Sc2CF2 [R-3m], +1.5% shear strain between [11-20] and [0001] by rev-vdW-DF2 (remark: doubtful) -> harmonic average of the effective mass of holes over crystal directions 1.069 m₀
Ca3SrNb2O9 [P-3m1] by HSE -> computed direct band gap 4.471 eV
Cu2CdSiSe4 [I-42m], on the lattice of Cu2CdGeSe4 by r²SCAN -> computed direct band gap 0.632 eV
TiWCSi [R3m, #160], (0001) plane strained biaxially by -1.2% by GGA-PBEsol -> density of states within about 0.2 eV of the Fermi energy 0.773 states/eV per atom, avg. Fermi velocity vF 3.922 10⁵ m/s, elastic strain energy 2.760 meV/atom, mean in-plane stress σ∥ (positive = tensile) -2.755 GPa